Computed values

MgRhIrGe (F-43m) by r²SCAN => Ge 4p electron count per atom (filled states) 3.0, barycentre of the filled part of the Ge 4p band referenced to the Fermi energy -5.40 eV
Ca2FeIr3Si4 (P-4m2) by r²SCAN => minimum iron–silicon bond distance d_min 2.39 angstrom, minimum iridium–silicon bond distance d_min 2.39 angstrom, minimum calcium–iridium bond distance d_min 3.13 angstrom
Cs2La2HfSe6 (C2/m) by r²SCAN+rVV10 => ⟨V_Bader⟩(Cs) 39.1 Å³, ⟨V_Bader⟩(La) 22.2 Å³, ⟨V_Bader⟩(Hf) 13.6 Å³, ⟨V_Bader⟩(Se) 39.0 Å³
La4SnSb2Te (I-4m2) by r²SCAN+rVV10 => DOS at the Fermi level (SOC included) 0.15 per eV per atom